Calculated properties

MgRh2Al in Fm-3m, No. 225 / AM05 / calculated band gap 0.00 eV
ordered Cs0.5Rb0.5PbI3 in Pmn21, No. 31 / AM05 / calculated band gap 2.41 eV
SrSnTe2 in Cm, No. 8 / LDA / calculated band gap 0.80 eV
B19 TiPt, -1% isotropic strain within the (001) plane / PBEsol / calculated band gap 0.00 eV